Calculated properties

Crystal & Functional & Remark & Refractive index n at λ = 1550 nm \\
\hline
amorphous Si15Ge5Te45S35 & r2SCAN with HSE06's shift & a learned potential made the glass & 3.230 \\
amorphous Ge₄₃Sb₇Se₅₀ & r2SCAN with HSE06's shift & a learned potential made the glass & 3.380 \\
amorphous Ge₄₇Te₁₇Se₃₆ & r2SCAN with HSE06's shift & a learned potential made the glass & 3.982 \\
amorphous Ge₁₆Se₈₄ & r2SCAN with HSE06's shift & a learned potential made the glass & 2.533 \\
amorphous Ga₂₅Ge₁₀Se₆₅ & r2SCAN with HSE06's shift & a learned potential made the glass & 2.557 \\
amorphous Ge₅Si₂₅Te₄₅Se₂₅ & r2SCAN with HSE06's shift & a learned potential made the glass & 2.870 \\
amorphous Si₁₀Sb₆₀S₃₀ & r2SCAN with HSE06's shift & a learned potential made the glass & 4.565 \\
amorphous Ge₁₄Sb₁₉Te₆₇ & r2SCAN with HSE06's shift & a learned potential made the glass & 4.829 \\
amorphous Sb8Ge5S50Te37 & r2SCAN with HSE06's shift & a learned potential made the glass & 3.593 \\
amorphous As₂₀Sb₈Te₄₂Se₃₀ & r2SCAN with HSE06's shift & a learned potential made the glass & 4.222 \\
amorphous Ge₃₀Sb₄₀S₃₀ & r2SCAN with HSE06's shift & a learned potential made the glass & 4.600 \\
amorphous Ag₅Te₄₀Se₅₅ & r2SCAN with HSE06's shift & a learned potential made the glass & 4.081 \\
amorphous Ge₁₁Si₆Te₃₉Se₄₄ & r2SCAN with HSE06's shift & a learned potential made the glass & 3.137 \\
amorphous Ge₁₄Sb₂₀Te₁₆Se₅₀ & r2SCAN with HSE06's shift & a learned potential made the glass & 3.079 \\
amorphous As₁₅Sb₅₀Te₃₅ & r2SCAN with HSE06's shift & a learned potential made the glass & 5.405 \\
amorphous Ge20Sb12Se68 & r2SCAN with HSE06's shift & a learned potential made the glass & 2.673 \\